antifluorite Ca2Si, ion: Ca, by: vacancy, directions: 3 by a learned potential (on structures that it relaxed and DFT didn't) -> MLIP migration energy for three-dimensional vacancy-mediated Ca diffusion 0.46 eV